Calculations on CdCuGeO4 [Pnma, orthorhombic] with HSE06 yield a volume per atom of 12.9 Å³ per atom. With r2SCAN, we obtain for the CoO2Pd delafossite(0001) surface (slab: large) a DFT-r2SCAN H2O adsorption energy of -0.91 eV, a DFT-r2SCAN NH3 adsorption energy of -1.51 eV and an adsorption energy of H2O relative to that of NH3 at the r²SCAN level of 0.60 eV.